First-principles data

formula & symmetry & system & theory & remark & result \\
\hline
parallel bilayer of GaSe-type AlTe on InSe midway between AbbA BccB and AbbA CaaC stacking & - & anion positions in capital letters, lowest plane first, strained to remove the lattice mismatch & HSE06-D3(BJ) on r2SCAN+rVV10 geometries & not checked against measurements; sensitive to the layer spacing, which this method didn't relax & ΔE vs. AbbA BccB stacking 29.49 meV per unit cell \\
[In(C$_2$O$_4$)(H$_2$O)$_4$]+ in aqueous media & - & octahedral, singlet, ligand bound by 2 carboxyl O; ligand, in any protonation state: oxalate & ωB97M-V/SMD//B3LYP-D4 with no outer waters & - & Wiberg index of the indium–carboxyl oxygen bond 0.38; min. In–O(aqua) Wiberg bond order (WBO) 0.30; WBI_max(In–OH₂) 0.32 \\
2-atom Ru cluster on bare NiSi(010), in the setting Pnma, whose b is the shortest axis & - & putative ground state, reactive adsorption included & r2SCAN+rVV10 & it reacts with the surface, and a lower structure may well be missing; the thin slab distorts; the surface is metastable, as it has a lower form & d$_{min}$(Ru-Ru) in the cluster 2.95 Å; shortest interatomic distance to Si in the surface 2.28 Å; q$_B$(cluster) -1.66 e; Hirshfeld net spin population N↑ − N↓ of the cluster 0.0 μ_B; metal–support adhesion energy of the whole cluster, with the free cluster held in its adsorbed shape (positive if bound) 12.54 eV \\
gaseous SnH2(AsH3) & - & - & PBE0-D3(BJ) & - & total dipole moment 3.01 D; HOMO level -6.07 eV; theoretical HOMO–LUMO gap 4.61 eV; zero-point vibrational energy 93.3 kJ mol⁻¹; standard molar entropy S°_m(298 K) 330 J/(mol K); harmonic vibrational frequency of the most intense IR band 1693 1/cm \\
missing O atom with N added, near the boundary of amorphous Al$_2$O$_3$ on amorphous InGa$_3$Zn$_2$O$_8$ & - & at a depth of 1.2 Å in amorphous Al$_2$O$_3$ from interface 1 & hybrid DFT (HSE06) & one site in one model & total spin magnetization in charge state +1 0.00 μ_B; shortest bond length of the N atom, to O, charge state +1 1.492 Å; IAO partial charge on N (charge state +1) -0.69 e \\
SiF$_3$N(CH$_3$)$_2$* on Si-terminated PtSi(011) (setting with b < a < c) & - & - & r2SCAN+rVV10//rev-vdW-DF2 & the same calculation in rev-vdW-DF2 missed its lab check on binding energies & harmonic free energy of adsorption at 10 Pa and 200 °C 0.35 eV; harmonic free energy of adsorption at 10 Pa and 300 °C 0.63 eV; harmonic free energy of adsorption at 10 Pa and 400 °C 0.91 eV \\
CF2 adsorbed on bare β-Ga2O3(010) & - & coverage 0.73 per nm², reacted: split into CF (on Ga and O) and F (on Ga), 1 C-F bond opened & ωB97M-V//r2SCAN+rVV10 & not checked against measurements; the surface is metastable, as it has a lower form; other products may be lower & energy of reactive adsorption from the gas phase, negative for exothermic adsorption -4.34 eV \\
Si$_2$N$_2$O & No. 36 & defect pair of hydrogen at an interstitial site and a nitrogen vacancy defect (H$_\text{i}$–Vac$_\text{N}$), charge +1, spin 1/2, about C1 symmetry, nucleus: Si with 1 H at 1.55 Å, 1 O at 1.59 Å and 2 N at 1.69 to 1.71 Å, 3.52 Å from the atom with the most spin, mean of 2 alike & hybrid DFT (HSE06) & this charge is never the stable one; the isotropic part lacks core polarization & ²⁹Si principal hyperfine coupling constant (smallest in magnitude) -172 MHz; middle principal silicon-29 HFC value by magnitude -173 MHz; largest-magnitude principal component of A(²⁹Si) -227 MHz \\
Y-doped wurtzite AlN with Y on 25% of cation sites & - & fully relaxed, one Al$_{36}$Y$_{12}$N$_{48}$ SQS, uniform switching through the layered hexagonal (P6_3/mmc) structure & DFT (PBEsol) & not checked against measurements & energy barrier for polarization reversal 188.7 meV per formula unit; energy of the switched state referenced to the as-built state, dopants staying on the same sites 9.7 meV per formula unit \\
diamond-cubic Ge & No. 227 & copper at an interstitial site (Cu$_\text{i}$), +1 charge state, excluding phonon scattering by free carriers & HSE06 (partly with r2SCAN force constants) + T-matrix and Boltzmann transport & the same calculation in r2SCAN missed its lab check on dopants that give free carriers; rough, as an atom is too loosely held to be harmonic; rough, as it relaxed to another structure than r2SCAN's; that move may be an artifact of one k-point & concentration of defects at which the phonon thermal conductivity at 300 K falls by 10% 6e+18 cm^-3; concentration of defects at which the phonon thermal conductivity at 300 K falls by 50% 1.6e+20 cm^-3 \\
a stack of MoS2, WS2 and MoS2 (bottom to top) in AbA CaC AbA stacking & - & sites lettered from the bottom, anions in capitals, strained to a common lattice & DFT-LDA & not checked against measurements; the LDA lacks long-range dispersion & interlayer adhesion energy per interface 12.39 meV Å⁻² \\
pseudomorphic Au on bare MgO(100) & - & 1 monolayer & r2SCAN+rVV10 & - & work function Φ 6.02 eV; nearest-neighbour distance between first-layer atoms and substrate O atoms 2.77 Å; Bader partial charge per atom in the first layer -0.08 e; abs(m$_s$) per atom in the topmost layer, Hirshfeld partitioning 0.00 μ_B; surface d-band center vs. E$_F$, top layer -2.38 eV \\
the gas-phase ligand exchange HfCl4 + AlI3 → HfCl3I + AlClI2 & - & - & ωB97M-V//ωB97X-D3(BJ) & not checked against measurements & enthalpy change from reactants to products at 298 K 6.5 kJ mol⁻¹; Gibbs free energy of reaction at 100 °C and 1 bar -0.9 kJ mol⁻¹; Gibbs free energy of reaction at 200 °C and 1 bar -2.9 kJ mol⁻¹; Gibbs free energy of reaction at 300 °C and 1 bar -4.8 kJ mol⁻¹; Gibbs free energy of reaction at 400 °C and 1 bar -6.8 kJ mol⁻¹ \\
layered hexagonal (held flat) Al0.75Sc0.25N with Si on 18.8% of the cation sites and compensating vacancies on 6.25% of the cation sites & - & stress-free, one quasi-random Al24Sc12Si9N48 cell & DFT (PBEsol) & not checked against measurements & unit-cell edge length a 3.367 Å; c-axis length 4.235 Å \\
gas-phase dissociation SiEtCl3 → SiEtCl2 + Cl & - & - & r2SCAN-D4//ωB97X-D3(BJ) & not checked against measurements & bond dissociation energy at 0 K 4.68 eV \\
polar orthorhombic Hf$_{0.5}$Zr$_{0.5}$O$_2$ (space group 29) with cation-site Y at 6.25% and compensating O vacancies on 1.56% of the O sublattice & - & (111) layer under equibiaxial strain of +2%, one Hf$_{15}$Zr$_{15}$Y$_2$O$_{63}$ special quasi-random cell, domain-wall-free switching through Pbcm with oxygen displaced across the cation layers & DFT-LDA & not checked against measurements & energy barrier for polarization reversal 161.4 meV per formula unit; energy of the switched state referenced to the as-built state, dopants staying on the same sites -3.5 meV per formula unit; P$_{sp}$ (half the switching charge along c) 69.5 μC cm⁻² \\
gas-phase ion-pair formation e⁻ + MeOH → CH3⁺ + OH⁻ + e⁻ & - & parent molecule: methanol & B2GP-PLYP-D3(BJ)//ωB97X-D3(BJ) & not checked against measurements & thermochemical threshold at 0 K 11.83 eV \\
splitting of chemisorbed AlCl2I into adsorbed AlClI and a chlorine adatom on Al-terminated Al3Ti(110) & - & - & RPBE//rev-vdW-DF2 & this method puts whole depositions too far uphill & ΔE$_r$ (each adsorbed species calculated separately) 0.07 eV \\
amorphous InGaZnO4 of low density (4.75 g/cm³) & - & O atom (bonded to 1 In and 2 Zn; 3.23 Å from the defect) at interstitial H (charge -1; as H on metal; nearest metals In at 1.7 Å, In at 3.0 Å, Ga at 3.2 Å, In at 3.3 Å and Zn at 3.6 Å) & DFT (r2SCAN) & not checked against measurements; a learned potential made the glass; usually not the lowest form at this charge; without the cell's charged background, about 0.2 eV higher per unit of positive charge; with the core hole its sign may differ & O 1s BE shift (initial state only) vs. mean O BE of the defect-free film -0.45 eV; defect-induced initial-state shift in the O 1s binding energy of the same atom 0.00 eV \\
InCl$_3$ adsorbed on the clean Co(0001) surface & - & molecular adsorbate, areal density 1.19 nm⁻² & r2SCAN+rVV10 & at best metastable, as a reacted form is lower in r2SCAN+rVV10 & adsorbate net charge from Bader analysis -0.62 e; adsorption-induced work function change 0.17 eV; absolute net spin population of the adsorbate from Hirshfeld analysis 0.05 μ_B \\
bare Ir(111) slab & - & C atom (in CH3Ga; bonded to 3 H and Ga) of reacted GaMe3 (split into CH3Ga (on Ir) and 2 × CH3 (on Ir)), coverage = 0.98/nm2 & r2SCAN ΔSCF on r2SCAN+rVV10 geometries & its lab check passed, but had no case like this; other products may be lower & C 1s core-level binding energy relative to E$_F$ (calibrated against one experimental peak) 283.53 eV \\
SF$_4$ on the bare CoSi$_2$(111) surface, terminated by a complete Si-Co-Si trilayer & - & coverage 0.91 per nm², reacted: split into SF (on Co and Si) and 3 × F (on Si), 3 S-F bonds opened & vdW-DF2 & not checked against measurements; other products may be lower & energy of reactive adsorption from the gas phase, negative for exothermic adsorption -6.76 eV \\
bare W(110) & - & 1,3-dimethylimidazol-2-ylidene adsorbed, 1.13 nm² cell, gas at 10 Pa & transition-state theory on rev-vdW-DF2//r2SCAN+rVV10 & this method missed its lab check on desorption & common logarithm of the fraction of sites occupied by the intact molecule at equilibrium at 250 °C, disregarding reactions 0.0 \\
MoSi2 & I4/mmm & free-standing 1.13 nm thick (110) film, 5 atomic layers, with 5.6 F atoms/nm² adsorbed in an ordered layer on the top face, 300 K, current along [1-1-1] & PBEsol on rescaled r2SCAN geometries & not checked against measurements & ballistic conductance per unit width 4.32 G₀/nm; ballistic Landauer conductance per cross-sectional area G/A 0.296 ×10¹⁵ S/m²; area-normalized ballistic conductance relative to bulk 1.90; conductivity relative to bulk at the same constant relaxation time 1.13; fraction of the adsorbate-free film's ballistic conductance along the same lattice direction 0.866 \\
single adatom of Ru on Cu(100) with one quarter of its top-layer sites taken by Ta & - & - & RPBE & not checked against measurements; the adatom is metastable, as it's lower once it enters or rearranges the surface; it may sink or react before it hops; the adatom is partly embedded, or the surface buckles under it; the added element's arrangement is assumed & adatom migration barrier for hopping in the most favourable direction 0.605 eV; activation barrier for atomic exchange between the adatom and the surface layer 0.417 eV \\
F-decorated Si dangling-bond defect (two Si-Si back bonds, one Si-O back bond) close to the Si(001)-Al$_2$O$_3$ interface & - & at a depth of 0.6 Å in Si, measured from interface 2 between its lower (001) face and Al$_2$O$_3$ & DFT (r2SCAN) & one site in one model; the site was built around H, so may be tight; a lower structure may be missing; not checked against measurements & reaction energy ΔE for passivation with a reservoir of F$_2$ molecules (Fermi level in the middle of the silicon band gap, negative when exothermic) -5.22 eV; ΔE$_{rxn}$ for passivation (HF in, 1/2 H$_2$ out, E$_F$ at Si midgap, neg. = exothermic) -2.40 eV \\
Si (Fd-3m) with Bi on 1.85% of the Si sites (9.2×10²⁰ cm⁻³) & - & periodic array of neutral dopants, at the undoped r2SCAN lattice, no spin-orbit coupling & TASK on r2SCAN geometries & not checked against measurements & Fermi energy above the conduction band edge for jellium doping of the pure host to the same electron density 0.270 eV \\
gas-phase reaction SnH3(OEt) → SnH3(OH) + C2H4 & - & - & r2SCAN-D4//PBE0-D3(BJ) & not checked against measurements & enthalpy of activation at 298 K (one step) 237.4 kJ mol⁻¹ \\
free-standing (111) slab of monoclinic (P21/c) Hf$_{0.5}$Zr$_{0.5}$O$_2$ with 3 cation layers & - & Hf and Zr ordered on alternate planes, bare slab with its in-plane cell relaxed, areas taken before relaxation & HSE06 on r2SCAN+rVV10 geometries & not checked against measurements & E$_{surf}$ (mean of both faces) 1.17 J m⁻²; E − E(bulk monoclinic P21/c) 597.8 meV per cation; abs. face-to-face vacuum-level offset 0.01 eV \\
polar orthorhombic ZrO$_2$ (space group 29) with cation-site Cd at 3.12% and compensating O vacancies on 1.56% of the O sublattice & - & σ = 0, Zr$_{31}$CdO$_{63}$ SQS (one configuration), homogeneous P reversal through Pbcm, O anions traversing the metal planes & r2SCAN+rVV10 & not checked against measurements & energy barrier for polarization reversal 129.7 meV per formula unit; energy of the switched state referenced to the as-built state, dopants staying on the same sites 0.0 meV per formula unit; P$_{sp}$ (half the switching charge along c) 64.7 μC cm⁻² \\
InGaZnO$_4$:Al (R3m, 25% substitution on the Zn site, [Al] = 3.1×10²¹ cm⁻³) & - & periodically doped crystal, Ga and Zn segregated by layer, neutral dopants, cell held at the pristine r2SCAN size and shape, no spin-orbit interaction & LAK on r2SCAN geometries & not checked against measurements & Fermi energy above the conduction band edge for jellium doping of the pure host to the same electron density 1.961 eV \\
the gas-phase dissociative ionization e⁻ + SiCl3(dmp) → SiCl2(dmp)⁺ + Cl + 2 e⁻ & - & dmp: 3-dimethylaminopropyl & B2GP-PLYP-D3(BJ)//ωB97X-D3(BJ) & not checked against measurements & thermochemical threshold at 0 K 8.94 eV \\